Calculated properties

With PBE+D3(BJ), we obtain for a two-dimensional structure of CdI2-type HfSe₂ (1 monolayer) (remark: doubtful) a direction-averaged hole mass mh (harmonic mean) of 0.175 m0.